Task: estimate the DFT (PBE) result for ordered In0.5Ga0.5Te [#23].
Answer: longest Te–X distance (X = first-shell neighbor) 2.851 Å

Task: estimate the PBE+D3(BJ) result for VPtTe4 [P2/m] (-3% biaxial strain in the (001) plane).
Answer: longest Te–X distance (X = first-shell neighbor) 2.741 Å and lattice strain Δd/d_0 of the (001) planes 3.310 %

Q: What does DFT (r2SCAN) give for In2TeS [Fmmm]?
A: The longest Te–X distance (X = first-shell neighbor) is 2.816 Å.

Q: What does r2SCAN+rVV10 give for ordered MoS0.75Te1.25 [#8] (-3.6% axial strain in the [010] direction)?
A: The longest Te–X distance (X = first-shell neighbor) is 2.747 Å and the avg. transverse strain ε_T is 0.742 %.